Q: What does DFT-PBEsol give for Sc2InGaO6 [P-3m1]?
A: The hole effective mass (harmonic mean over directions) is 0.692 m_0, the Voigt–Reuss–Hill shear modulus is 44.92 GPa, the E_VRH is 123.7 GPa, the elastic stiffness constant C11 is 251.6 GPa and the elastic stiffness constant C12 is 209.8 GPa.

Task: estimate the PET-MAD-S 1.6 (machine-learned potential) result for tetragonal Ge5Si [I-4m2, No. 119] (+1.6% biaxial strain parallel to (001), zero out-of-plane strain).
Answer: strain-induced change in total energy 5.262 meV per atom and direction-averaged in-plane stress σip (positive for tension) 2.267 GPa

Task: estimate the hybrid DFT (HSE06) result for monoclinic BiSbGeO5 [Cm, No. 8] ([001] axis strained uniaxially by +0.8%).
Answer: calculated minimum vertical band gap 3.590 eV, strain-induced change in total energy 0.337 meV per atom and uniaxial stress (+ tensile, − compressive) 0.920 GPa

Task: estimate the DFT-PBEsol result for tetragonal GaYO2S [P4mm, No. 99].
Answer: static relative permittivity 12

Task: estimate the DFT-PBEsol result for monoclinic NbW2C2Si [Cm, No. 8].
Answer: speed of sound (longitudinal, polycrystalline) 5.772 km s⁻¹, S-wave velocity of the polycrystalline material 2.965 km s⁻¹ and Debye characteristic temperature from elastic data 428.6 K

Task: estimate the DFT (r2SCAN) result for tetragonal AlCa3N3 [P4/mmm, No. 123] (ε = +2% along [001], all other strain components zero).
Answer: electronic DOS in a window of about ±0.2 eV centered on the Fermi energy 0.237 states/eV per atom, strain-induced change in total energy 2.971 meV per atom and uniaxial stress (+ tensile, − compressive) 2.871 GPa

Task: estimate the hybrid DFT (HSE06) result for tetragonal GeSiO4 [I41md, No. 109] (ε = +2% along [110], all other strain components zero).
Answer: calculated minimum vertical band gap 5.061 eV

Q: What does DFT (r2SCAN) give for cubic Ru4CrV3 [Im-3m, No. 229] (remark: doubtful)?
A: The Debye characteristic temperature from elastic data is 484.8 K.

Q: What does DFT-PBEsol give for orthorhombic Ru2MoNb3 [Cmmm, No. 65]?
A: The lowest Γ-point phonon frequency excluding acoustic modes (imaginary reported as negative) is 120.0 cm⁻¹.

In the lab, NbNi (phase not stated) shows a formation enthalpy of -45.2 kJ/mol.
Task: estimate the vdW-DF-cx result for monoclinic NbNi [P21/m, No. 11].
Answer: E_f -0.2 eV/atom

Task: estimate the DFT-PBEsol result for W2VC3 [Cm].
Answer: lowest Γ-point phonon frequency excluding acoustic modes (imaginary reported as negative) 179.9 cm⁻¹, e-ph coupling constant 0.441 and electron mean free path λ (300 K) 4.880 nm

Task: estimate the DFT-PBEsol result for orthorhombic Pt3CoO6 [Cmmm, No. 65] (at p = 2 GPa) (remark: not the ground state).
Answer: volume per atom 11 A^3/atom

Q: What does MACE-MPA-0 (machine-learned potential) give for rhombohedral H4SnNBr3 [R3, No. 146] (remark: without LO-TO splitting)?
A: The top zone-centre optical mode is 3222 cm⁻¹.

Task: estimate the PET-OMat-S (machine-learned potential) result for Mg2RhAu4 [I4/mmm] (remark: without LO-TO splitting).
Answer: top zone-centre optical mode 245 cm⁻¹

Task: estimate the WC result for rhombohedral BiYCd2O6 [R3, No. 146].
Answer: calculated electronic band gap 1.1 eV

Q: What does DFT-PBEsol give for trigonal MoSnS3Te [P3m1, No. 156] (remark: doubtful)?
A: The electronic DOS in a window of about ±0.2 eV centered on the Fermi energy is 0.335 states/eV per atom.

Task: estimate the vdW-DF3-opt2 result for tetragonal Nb3TaSe2 [P4mm, No. 99] (+1.5% isotropic strain within the (001) plane).
Answer: electronic DOS in a window of about ±0.2 eV centered on the Fermi energy 0.579 states/eV per atom, strain-induced change in total energy 8.338 meV per atom and direction-averaged in-plane stress σip (positive for tension) 4.856 GPa

Q: What does DFT (LDA) give for Ca2PBr [R-3m]?
A: The E_f is -1.8 eV/atom.

Q: What does DFT (r2SCAN) give for orthorhombic GaAl2In2P4As [Imm2, No. 44]?
A: The crystallographic density Dx is 4.010 g cm⁻³, the average nearest-neighbor distance ⟨dNN⟩ is 2.412 Å, the a is 4.013 Å, the cell length b is 20.02 Å, the c-axis lattice parameter is 5.692 Å and the mean Al–neighbor distance (4 nearest neighbors) is 2.391 Å.

In the lab, unstrained MgO (Fm-3m) shows a band gap of 7.7 eV (direct, optical).
Task: estimate the DD-r²SCANH result for cubic MgO [Fm-3m, No. 225] (+2.4% isotropic strain within the (110) plane).
Answer: calculated electronic band gap 7.9 eV

Q: What does SevenNet-0+D3(BJ) (machine-learned potential) give for triclinic POF [P1, No. 1]?
A: The highest zone-center phonon frequency of the computed cell is 878.7 cm⁻¹.

Q: What does HSEsol give for orthorhombic Cs3FrCl4 [Cmmm, No. 65]?
A: The calculated electronic band gap is 5.9 eV.

Q: What does r²SCAN+D3(BJ) give for Al2SeSBr2 [P-1] (remark: doubtful)?
A: The average electron effective mass is 0.47 m_0.

Q: What does LAK give for full-Heusler AlFe2Nb (-2% isotropic strain within the (110) plane)?
A: The calculated electronic band gap is 0.6 eV.

Task: estimate the DFT-PBEsol result for rhombohedral RhRbCs2F6 [R-3, No. 148].
Answer: calculated electronic band gap 2.1 eV

Task: estimate the DFT (r2SCAN) result for rhombohedral CaMgO2 [R-3m, No. 166].
Answer: lowest Γ-point phonon frequency excluding acoustic modes (imaginary reported as negative) 211.1 cm⁻¹, mean high-frequency relative permittivity 3.384, n_avg (long-wavelength limit, mean over directions) 1.839 and birefringence (ne − no) -0.002

Task: estimate the hybrid DFT (HSE06) result for Pd5Ag4 [I4/mmm].
Answer: volume per atom 16 A^3/atom

Task: estimate the HSE06+BSE result for tetragonal CaRbCsCl4 [I4mm, No. 107] (+2.4% biaxial strain parallel to (001), zero out-of-plane strain).
Answer: lowest direct exciton binding energy 1.114 eV, spectral position of the lowest-energy bright exciton 5.159 eV and refractive index at 589 nm including excitonic effects 1.730

Task: estimate the DFT (r2SCAN) result for orthorhombic C3Ge2Si [Imm2, No. 44] (remark: without LO-TO splitting).
Answer: top zone-centre optical mode 888 cm⁻¹

Task: estimate the DFT-PBEsol result for CaLaNO [R3m].
Answer: E_f -2.2 eV/atom

Q: What does Stillinger-Weber (force field) give for tetragonal Zn3S2Te [I-4m2, No. 119]?
A: The B0 is 90 GPa.

Q: What does N12 give for HgSc2Se2Te2 [C2] (+3% biaxial strain in the (001) plane, other dimensions held)?
A: The strain-induced change in total energy is 7.148 meV per atom and the direction-averaged in-plane stress σip (positive for tension) is 1.190 GPa.